{"compound": "MgMnTeO₆", "space_group": "P312, trigonal", "system": "at 6 gigapascals", "method": "mTASK", "remark": "not the ground state", "magnetization M [μ_B/atom]": 0.33}